formula & space group & functional & result \\
\hline
CaPtBi & F-43m & r2SCAN+rVV10 & electrons per atom (filled shells, Pt 5d) 9.3; band centre from the Fermi level (filled shells, Pt 5d) -2.77 eV; electrons per atom (filled shells, Bi 6s) 1.8; band centre from the Fermi level (filled shells, Bi 6s) -10.98 eV; electrons per atom (filled shells, Bi 6p) 3.8; band centre from the Fermi level (filled shells, Bi 6p) -2.63 eV \\
ScCoCuSi2 & I-4m2 & r²SCAN & electrons per atom (filled shells, Sc 3d) 2.0; band centre from the Fermi level (filled shells, Sc 3d) -2.30 eV; electrons per atom (filled shells, Co 3d) 7.9; band centre from the Fermi level (filled shells, Co 3d) -2.35 eV; electrons per atom (filled shells, Cu 3d) 9.7; band centre from the Fermi level (filled shells, Cu 3d) -4.30 eV \\
MgPd2As & Pnma & r²SCAN & electrons per atom (filled shells, Pd 4d) 9.3; band centre from the Fermi level (filled shells, Pd 4d) -3.33 eV; electrons per atom (filled shells, As 4s) 1.6; band centre from the Fermi level (filled shells, As 4s) -12.01 eV; electrons per atom (filled shells, As 4p) 3.8; band centre from the Fermi level (filled shells, As 4p) -4.42 eV \\
Zr8Sn & I4/mmm & r²SCAN & electrons per atom (filled shells, Zr 4d) 3.1; band centre from the Fermi level (filled shells, Zr 4d) -1.39 eV; electrons per atom (filled shells, Sn 5s) 1.3; band centre from the Fermi level (filled shells, Sn 5s) -8.12 eV; electrons per atom (filled shells, Sn 5p) 3.1; band centre from the Fermi level (filled shells, Sn 5p) -2.90 eV \\
C21H12F3NO3 & P-1 & r2SCAN+rVV10 & electrons per atom (filled shells, C 2p) 2.6; band centre from the valence band top (filled shells, C 2p) -5.58 eV; electrons per atom (filled shells, H 1s) 0.7; band centre from the valence band top (filled shells, H 1s) -6.49 eV; electrons per atom (filled shells, O 2p) 4.3; band centre from the valence band top (filled shells, O 2p) -4.90 eV \\
Sb3AsTe6 & P2_1/m & r2SCAN+rVV10 & electrons per atom (filled shells, Sb 5s) 1.9; band centre from the valence band top (filled shells, Sb 5s) -8.95 eV; electrons per atom (filled shells, Sb 5p) 2.8; band centre from the valence band top (filled shells, Sb 5p) -3.89 eV; electrons per atom (filled shells, As 4s) 1.9; band centre from the valence band top (filled shells, As 4s) -11.07 eV \\
KAgZnCl4 & P2_1/m & r2SCAN+rVV10 & electrons per atom (filled shells, Cl 3p) 5.7; band centre from the valence band top (filled shells, Cl 3p) -2.20 eV \\
Na2HTeSO5F3 & P2_1/c & r²SCAN & electrons per atom (filled shells, H 1s) 0.3; band centre from the valence band top (filled shells, H 1s) -6.93 eV; electrons per atom (filled shells, Te 5s) 1.6; band centre from the valence band top (filled shells, Te 5s) -8.48 eV; electrons per atom (filled shells, Te 5p) 1.7; band centre from the valence band top (filled shells, Te 5p) -5.16 eV \\
Tl3SrMn2Cl9 & P-3m1 & r2SCAN+U+rVV10 & electrons per atom (filled shells, Tl 6s) 2.0; band centre from the valence band top (filled shells, Tl 6s) -3.35 eV; electrons per atom (filled shells, Tl 6p) 0.7; electrons per atom (filled shells, Mn 3d) 5.2; band centre from the valence band top (filled shells, Mn 3d) -2.43 eV; electrons per atom (filled shells, Cl 3p) 5.6 \\
Tl3Cu2PdF9 & C2 & r2SCAN+U & electrons per atom (filled shells, Pd 4d) 8.3; band centre from the valence band top (filled shells, Pd 4d) -1.83 eV; electrons per atom (filled shells, F 2p) 5.7; band centre from the valence band top (filled shells, F 2p) -3.57 eV \\
Eu(CH3ON)2(HCO2)3 & C2 & r²SCAN & electrons per atom (filled shells, N 2p) 4.1; band centre from the valence band top (filled shells, N 2p) -5.25 eV; electrons per atom (filled shells, H 1s) 0.7; band centre from the valence band top (filled shells, H 1s) -6.06 eV; electrons per atom (filled shells, Eu 5d) 1.1; band centre from the valence band top (filled shells, Eu 5d) -4.16 eV \\
Rb4AgBr3 & Cmmm & r2SCAN+rVV10 & electrons per atom (filled shells, Rb 4p) 6.0; band centre from the valence band top (filled shells, Rb 4p) -11.14 eV; electrons per atom (filled shells, Ag 4d) 10; band centre from the valence band top (filled shells, Ag 4d) -2.93 eV; electrons per atom (filled shells, Br 4p) 5.8; band centre from the valence band top (filled shells, Br 4p) -2.78 eV \\